DFT results

We ran PBEsol on the (100) surface of Mg2AgGaSe4 (space group I-42m) (14.9 Å film) and found that its E$_{surf}$ is 0.7 J m-2. We ran r2SCAN on the (0001) surface of Sr2PtSn6 (space group P-3m1) (18.0 Å film) (remark: doubtful: the cells may differ in a second way, such as a distortion that only some of them made, so their differences needn't come from the stated change) and found that its electronic DOS in a window of about ±0.2 eV centered on the Fermi energy is 0.572 states/eV per atom. When a sheet of Sn4GeS5Se5 (space group Cm) (2 layers) is calculated with LDA (remark: doubtful), the VBM depth below vacuum is 6.4 eV. When the (001) surface of BaSr (space group I41/amd) (9.6 Å film) is calculated with PBEsol, the electronic DOS in a window of about ±0.2 eV centered on the Fermi energy is 1.422 states/eV per atom. We ran HSE06 on Cl on the Se site (site 1 of 2) in palladium copper selenide Pd$_3$CuSe$_6$ (space group #146) (site fraction 1/24) and found that its substitutional energy is -0.2 eV. When a (100)-oriented surface of Ba$_2$Sc$_2$Sb$_2$P (space group #139) (thickness t = 12.3 Å) is calculated with TASK, the work function Φ is 2.1 eV. We ran r2SCAN on Re on the Cu site in stannite Cu$_2$ZnGeSe$_4$ (space group #121) (site fraction 1/8) and found that its cell length a is 5.634 angstrom, its lattice parameter c is 11.24 angstrom, its average bond length at the dopant site (4 nearest neighbors) is 2.379 angstrom and its lattice volume change on a per-atom basis is 2.385 %. We ran HSE06 on a (11-20)-oriented surface of intermetallic Y$_3$PtZn$_2$ (space group #164) (thickness t = 9.8 Å) and found that its calculated band gap is 0.0 eV.